LDA run on Cl1 H1 [Fm3̄m], at 1.5 GPa finished: density of states within about 0.2 eV of the Fermi level = 0.297 states/eV per atom, mean Fermi velocity = 3.487 10⁵ m/s, enthalpy relative to the Pnma structure = 958.9 meV/atom
r²SCAN-L run on L10 FeNi finished: density of states within about 0.2 eV of the Fermi level = 0.598 states/eV per atom, mean Fermi velocity = 4.832 10⁵ m/s, spin polarisation near the Fermi level = -50.52 %, largest spin moment on one atom = 2.712 μB [experiment: Fe0.5Ni0.5 (alloy, Fm-3m): ordered moment 2.6 μB (for Fe, neutron diffraction and magnetometry)]
rev-vdW-DF2 run on P1 Pt1 Ru1 [F4̄3m], +0.5% biaxial strain in the (110) plane finished: density of states within about 0.2 eV of the Fermi level = 0.351 states/eV per atom, mean Fermi velocity = 8.272 10⁵ m/s
r²SCAN run on P1 Pd2 Sn1 Sr1 [I4mm] finished: density of states within about 0.2 eV of the Fermi level = 0.421 states/eV per atom
MS2 run on Mn2 N1 [Pnnm], +2% biaxial strain in the (001) plane finished: density of states within about 0.2 eV of the Fermi level = 0.487 states/eV per atom, spin polarisation near the Fermi level = -2.45 %, largest spin moment on one atom = 2.504 μB [experiment: unstrained Mn2 N1 (orthorhombic, Pbcn): ordered moment 1.6 μB (for Mn, 120 K)]
r²SCAN run on Ge1 In5 S4 [I4/m], on the lattice of Sc5GeS4 finished: density of states within about 0.2 eV of the Fermi level = 0.223 states/eV per atom
LDA run on A15 Ta finished: density of states within about 0.2 eV of the Fermi level = 1.059 states/eV per atom
r²SCAN run on Mn4 Pt3 [R3], at 15 GPa (remark: not the ground state) finished: density of states within about 0.2 eV of the Fermi level = 0.631 states/eV per atom, spin polarisation near the Fermi level = -24.76 %, largest spin moment on one atom = 3.912 μB
LDA+SOC run on F2 O1 Sb2 Sr2 Ti2 [I4/mmm] finished: density of states within about 0.2 eV of the Fermi level = 0.424 states/eV per atom
r²SCAN run on Ge3 Pt1 Sr1 [I4mm], -1.5% biaxial strain in the (001) plane finished: density of states within about 0.2 eV of the Fermi level = 0.309 states/eV per atom, energy relative to the unstrained cell = 3.593 meV/atom, mean in-plane stress, positive in tension = -1.863 GPa
HSEsol run on Bi2 Hf6 Hg1 [P6̄2m] finished: density of states within about 0.2 eV of the Fermi level = 0.414 states/eV per atom
MGGAC run on Nb5Ag2 [I4/mmm], +2.4% biaxial strain in the (110) plane finished: density of states within about 0.2 eV of the Fermi level = 0.867 states/eV per atom
LDA+SOC run on L12 TiCo3 [Pm-3m], +1.5% biaxial strain in the (110) plane finished: density of states within about 0.2 eV of the Fermi level = 1.485 states/eV per atom, largest spin moment on one atom = 0.203 μB, largest orbital moment on one atom, in size = 0.015 μB
HLE17 run on CoNi5 [P-62m] finished: density of states within about 0.2 eV of the Fermi level = 1.407 states/eV per atom, spin polarisation near the Fermi level = -84.23 %, largest spin moment on one atom = 1.912 μB
r²SCAN run on Hf4 Rh1 Zr1 [P4/mmm], +0.5% uniaxial strain along [001] finished: density of states within about 0.2 eV of the Fermi level = 0.923 states/eV per atom, energy relative to the unstrained cell = 0.045 meV/atom, uniaxial stress, positive in tension = 0.382 GPa
PBEsol run on La2Pt3Ag3 [Amm2], +3.6% biaxial strain in the (001) plane finished: density of states within about 0.2 eV of the Fermi level = 0.508 states/eV per atom, energy relative to the unstrained cell = 16.60 meV/atom, mean in-plane stress, positive in tension = 2.512 GPa
optB86b-vdW run on Co1 Cs1 Cu1 S2 [I4̄m2], +3% uniaxial strain along [001] finished: density of states within about 0.2 eV of the Fermi level = 0.834 states/eV per atom, spin polarisation near the Fermi level = -50.84 %, largest spin moment on one atom = 1.876 μB
PBEsol run on Ni1 Pd1 Si4 Ti2 [Pm], -3.6% uniaxial strain along [010] finished: density of states within about 0.2 eV of the Fermi level = 0.421 states/eV per atom, energy relative to the unstrained cell = 7.745 meV/atom, uniaxial stress, positive in tension = -0.634 GPa
PBEsol run on SbAlPAs [I41md] finished: density of states within about 0.2 eV of the Fermi level = 0.328 states/eV per atom
TPSS run on Au1 B1 Ti1 [P3̄m1] finished: density of states within about 0.2 eV of the Fermi level = 0.418 states/eV per atom
HSE06 run on LaSi4C4 [P-6m2] finished: density of states within about 0.2 eV of the Fermi level = 0.285 states/eV per atom
PBEsol run on MoAl2 [I4/mmm], on the lattice of CoAl2 finished: density of states within about 0.2 eV of the Fermi level = 0.807 states/eV per atom, mean Fermi velocity = 3.322 10⁵ m/s
r²SCAN+SOC run on HfAu2 [I4/mmm], at 3 GPa finished: density of states within about 0.2 eV of the Fermi level = 0.469 states/eV per atom, mean Fermi velocity = 3.112 10⁵ m/s
PBEsol run on Co1 Mo2 Ru1 [P4/mmm] finished: density of states within about 0.2 eV of the Fermi level = 0.889 states/eV per atom, mean Fermi velocity = 4.989 10⁵ m/s, shear modulus (Hill average) = 125.8 GPa, Young's modulus (Hill average) = 330.3 GPa, elastic constant C11 = 378.4 GPa, elastic constant C12 = 267.5 GPa